First-principles data

crystal & space group & theory & wavelength of the reflectance dip [nm] & reflectance at the dip [%] \\
\hline
LaGaSb2 & P6/mmm & r²SCAN+rVV10 & 460 & 44 \\
W2Mo3Si3 & Ibam & DFT (r2SCAN) & 520 & 51 \\
InTiSe$_2$ & R$\bar{3}$m, #166 & DFT (r2SCAN) & 440 & 27 \\
ZrPd$_6$Sn & P4/mmm, #123 & DFT (r2SCAN) & 620 & 57 \\
Cu$_2$Al & Cmcm, #63 & DFT (r2SCAN) & 620 & 42 \\
CaNbVIr$_2$ & I$\bar{4}$m2, #119 & DFT (r2SCAN) & 410 & 37 \\
CaAg & Pm$\bar{3}$m, #221 & DFT (r2SCAN) & 720 & 59 \\
La$_4$Bi$_2$Te & I$\bar{4}$2d, #122 & r²SCAN+rVV10 & 620 & 23 \\
ScAlGe$_2$ & I4/mmm, #139 & DFT (r2SCAN) & 660 & 59 \\
Cu$_6$GaGe & Pmm2, #25 & DFT (r2SCAN) & 540 & 42 \\
Y$_3$IrPd$_2$Sn$_3$ & P$\bar{6}$2m, #189 & DFT (r2SCAN) & 460 & 42 \\
Ca3ScAl8 & R3m & DFT (r2SCAN) & 720 & 52 \\
Y2Fe3Ru & P63/mmc & DFT (r2SCAN) & 420 & 51 \\
YMgZnGa & F$\bar{4}$3m, #216 & DFT (r2SCAN) & 710 & 43 \\
SrAg$_2$AlSi & Imm2, #44 & DFT (r2SCAN) & 560 & 44 \\
Ca2Pd3 & Immm & DFT (r2SCAN) & 620 & 45 \\
Hf3Ti3CoTe2 & P-62m & DFT (r2SCAN) & 460 & 45 \\
Y$_3$Mg$_2$RhIr$_2$Sn & Amm2, #38 & DFT (r2SCAN) & 560 & 50 \\
Sr$_2$CaRh$_4$As$_3$ & P$\bar{4}$m2, #115 & DFT (r2SCAN) & 420 & 40 \\
Tl$_3$BiSe$_4$ & R$\bar{3}$m, #166 & r²SCAN+rVV10 & 740 & 38 \\
Ni$_2$TiAl & Fm$\bar{3}$m, #225 & DFT (r2SCAN) & 460 & 43 \\
Ba$_2$AgAu & Amm2, #38 & DFT (r2SCAN) & 540 & 42 \\
BaLaSe$_2$ & P6$_3$/mmc, #194 & r²SCAN+rVV10 & 580 & 10 \\
Mg$_2$PtGe$_2$ & C2/m, #12 & DFT (r2SCAN) & 740 & 48 \\
Pr$_3$NiGa$_{10}$ & Pmmm, #47 & DFT (r2SCAN) & 460 & 52 \\
BaSrCa$_2$Au & P4/mmm, #123 & DFT (r2SCAN) & 520 & 46 \\
ScAg$_2$Zn$_9$ & R$\bar{3}$m, #166 & DFT (r2SCAN) & 550 & 58 \\
BaAlAs2 & Immm & r²SCAN+rVV10 & 530 & 26 \\
NdGa$_6$ & P4/nbm, #125 & DFT (r2SCAN) & 480 & 62 \\
Sc$_2$ZrAl & I4/mmm, #139 & DFT (r2SCAN) & 440 & 48 \\
HfBi & Pmmn, #59 & r²SCAN+rVV10 & 390 & 44 \\
TiMo$_2$AlC$_2$ & P6$_3$/mmc, #194 & DFT (r2SCAN) & 520 & 43 \\